{"compound": "CoPtTaZn", "space_group": "#216", "method": "r2SCAN", "remark": "not the ground state; without LO-TO splitting", "highest optical phonon frequency at Γ [cm^-1]": 192}
{"compound": "CuNiO₂", "space_group": "#47", "system": "-0.5% uniaxial strain along [010]", "method": "HSE06", "computed bandgap energy [eV]": 0.0, "experiment": "CuNiO2 (phase not stated): band gap 2.4 eV (sol-gel film on p-Si)"}